## hexagonal Pd₂Ge (11-21) (space group P-62m, hexagonal)
PET-MAD, on a structure that it relaxed and DFT didn't results
MLIP adsorption energy E_ads of H at the MLIP-relaxed geometry: -0.37 eV
MLIP adsorption energy E_ads of S at the MLIP-relaxed geometry: -0.92 eV
E_ads(H) − E_ads(S) (MLIP relaxation and energies): 0.54 eV